r²SCAN gives NaNbSiO5 (P21/c) a mass per unit volume of 3.80 g cm⁻³, a decomposition energy (negative if stable) of -13 meV per atom and a cohesive energy Ec of 6.16 eV atom⁻¹.